Simulation summary

r2SCAN meta-GGA run on SiC (silicon carbide) (F-43m), magnesium on the silicon site at the undissociated screw dislocation, Burgers vector 1/2⟨110⟩, line along ⟨110⟩, core structure: glide set, reconstructed with a double period, one defect per 12.3 Å of line (remark: this method missed its lab check in Si) finished: defect–dislocation interaction energy, attraction counted as positive, Fermi energy 0.28 eV above the valence band edge = 2.22 eV, defect–dislocation interaction energy, attraction counted as positive, Fermi energy 1.72 eV above the valence band edge = 1.27 eV